First-principles data

* BaSr2H6 (barium strontium hydride) (space group Immm, #71): r2SCAN distance to the next valence band 1.36 eV
* Cs2Sr2SbP (space group P4mm): r²SCAN+rVV10 distance to the next valence band 0.00 eV
* BiCuNiSe3 (bismuth copper nickel selenide) (space group P212121, #19): r2SCAN distance to the next valence band 0.00 eV
* Pd2PoO4 (space group I41/a): r2SCAN distance to the next valence band 0.00 eV
* C19H24Cl2N2O9 (space group P1): r²SCAN+rVV10 distance to the next valence band 0.04 eV
* NaLiCu2Cl4 (sodium lithium copper chloride) (space group I-42m, #121): r2SCAN distance to the next valence band 0.00 eV
* Cs3PmTm2Te6 (cesium promethium thulium telluride) (space group C2/m, #12): r²SCAN+rVV10 distance to the next valence band 0.00 eV
* KAgCO3 (space group Ibca, #73): r2SCAN distance to the next valence band 0.00 eV